First-principles data

* clean monoclinic HfO2(-111) slab, C atom (in C11H10Co2O5; bonded to O and Co; one of 4 alike) of the adsorbed product of the step CCTBA → CO* + C11H10Co2O5* (CCTBA dissociates at its Co-C bond), coverage 0.76 per nm²: r²SCAN on r²SCAN+rVV10 geometries (remark: the product may have lower forms; less sure, as electrons probably drifted into a level that the hole pulls down) atoms-in-molecules (AIM) charge on C with the core vacancy present and its charge counted 0.45 e, Bader electrons gained by the adsorbate upon core-hole creation (overestimates the charge transfer) 0.18